a-GaZnO (Ga:Zn = 1:1), Zn atom (bonded to 3 O; 3.72 Å from the defect) at an O vacancy (charge +2; the missing O was bonded to 1 Ga and 2 Zn; nearest metals Ga at 2.3 Å, Zn at 2.4 Å, Zn at 2.9 Å, Ga at 2.9 Å and Ga at 3.1 Å) by LAK on r²SCAN geometries (remark: such values missed their lab check; a learned potential made the glass) -> ⁶⁷Zn quadrupolar coupling constant C_Q 48.5 MHz
the aqueous conversion of [Ti(C6H4O2)2(OH)2]²⁻ (distorted octahedral, singlet, ligand bound by 4 phenolic O) to [TiO(C6H4O2)2]²⁻ (square pyramidal, singlet, ligand bound by 4 phenolic O), balanced by liquid water; ligand, in any protonation state: catecholate by ωB97M-V/SMD//B3LYP-D4 with no outer waters (remark: not checked against measurements) -> standard-state Gibbs free energy change (25 °C) 11.1 kJ mol⁻¹
a-InGaO (In:Ga = 2:1), O atom (bonded to 3 In and 1 Ga; 3.97 Å from the defect) at an O vacancy (charge +2; the missing O was bonded to 4 In; nearest metals In at 2.2 Å, In at 2.4 Å, In at 2.6 Å, In at 2.7 Å and In at 3.5 Å) by LAK on r²SCAN geometries (remark: such values missed their lab check; a learned potential made the glass) -> nuclear quadrupole coupling constant C_Q of ¹⁷O -1.23 MHz
bare GaN(10-10), C atom (bonded to O and W; one of 5 alike) of intact adsorbed W(CO)6, coverage 1.01 per nm² by r²SCAN+rVV10 (remark: at best metastable, as a reacted form is lower) -> bond distance R(C–O) 1.17 Å, bond distance R(C–W) 2.00 Å, vertical distance above the highest heavy atom of the adsorbate-free surface 2.2 Å
ZrSiO4 with an amorphous structure, reaction Si-O + H2 → Si-H + H-O of one molecule with one Si-O bond, at one 1.61 Å bond chosen for a low-energy saddle point, where the Si under attack has 4 O neighbours and the leaving O has 1 Si and 1 Zr, its other bond lying at 126° to this one by rev-vdW-DF2 on r²SCAN+rVV10 geometries (remark: not checked against measurements; a learned potential made the glass; the search is unsure in glasses with a metal) -> insertion energy of the intact molecule from the gas phase to a site beside the bond in the empty glass 0.01 eV
WSi2 (tungsten silicide) [I4/mmm], rhodium interstitial migration by DFT (r2SCAN) -> Bader charge on Rh in the most stable configuration -2.79 e, magnetic moment of the rhodium atom in the minimum-energy configuration 0 μB, relaxation volume Ω_rel of the lowest-energy state 25.2 Å^3, shortest Rh–Si interatomic distance in the most stable configuration 2.14 Å, shortest Rh–W interatomic distance in the most stable configuration 2.66 Å
near-surface O out-diffusion in Ru(10-10), O coverage 4.3 atoms/nm² (3 per cell), most weakly bound atom moving from its most stable subsurface site (depth ≤ 2.15 Å) to its most stable surface site, the rest staying adsorbed by rev-vdW-DF2 + harmonic transition-state theory (remark: not checked against measurements; rough, as the saddle is mainly a motion of other atoms; the saddle leads to a state with another adatom moved; almost no barrier, so only a formal rate) -> log₁₀[k(200 °C)/s⁻¹] 12.9, log₁₀[k(300 °C)/s⁻¹] 12.9, log₁₀[k(400 °C)/s⁻¹] 12.9
bare β-Ga2O3(010), C atom (in C2H5; bonded to 3 H and C) of reacted ZnEt2 (split into C2H5Zn (on Ga and O) and C2H5 (on Ga)), coverage 0.73 per nm² by r²SCAN ΔSCF on r²SCAN+rVV10 geometries (remark: not checked against measurements; the surface is metastable, as it has a lower form; other products may be lower) -> C 1s core-level shift (CLS) relative to C bonded to 3 H and C in gas-phase ZnEt2 0.22 eV, initial-state part of the C 1s shift (relative to C bonded to 3 H and C in gaseous ZnEt2) 1.64 eV, final-state (screening) component of the C 1s core-level shift relative to C bonded to 3 H and one C neighbour in gaseous diethylzinc -1.42 eV
quartz (SiO2) [P3221], germanium-for-silicon substitution next to an interstitial lithium atom, charge 0, spin 1/2, about C1 symmetry, nucleus: O with 2 Si at 1.61 Å, 3.35 Å from the atom with the most spin by r²SCAN on HSE06 geometries (remark: this charge is never the stable one) -> ¹⁷O quadrupole coupling constant -5.24 MHz, spin density integrated over the atom's Voronoi cell 0.031 electrons
bare TiN(100), C atom (in CH3; bonded to 3 H, and to Ti of the surface) of the adsorbed product of the step GaMe3 → GaMe2* + Me*, coverage 0.86 per nm² by RPBE ΔSCF on r²SCAN+rVV10 geometries (remark: its lab check passed, but had no case like this; the program warned about the relaxation's electronic state; the product may have lower forms) -> binding energy of the C 1s photoemission line (zero at the Fermi level, calibrated using one measured line) 283.08 eV
Si(110) covered with hydrogen except at the reacting site, band of the bend of SiH bonded to Ge and two Si (2 modes per cell) beside the reacting site before the step AsH3(g) → AsH2* + H* (at two bonded surface atoms (bare Ge and bare Ge)), simulation cell of 1.3 nm² by r²SCAN+rVV10 (remark: not checked against measurements) -> IR intensity per cell with the field normal to the surface 1.8 km/mol
hydroxylated anatase TiO2 (001) facet with 4.7 singly coordinated OH groups per nm², O atom (in C9H21O3Ti; bonded to C and Ti; accepting an H bond from O; one of 3 alike) of the adsorbed product of the step O-H* + Ti(OiPr)4 → O-Ti(OiPr)3* + iPrOH, at a coverage of 0.78/nm² by HSE06 ΔSCF on r²SCAN+rVV10 geometries (remark: not checked against measurements; the real surface's full reconstruction is left out; the product may have lower forms) -> O 1s XPS binding-energy shift w.r.t. O bonded to C and Ti in gas-phase Ti[OCH(CH3)2]4 -0.10 eV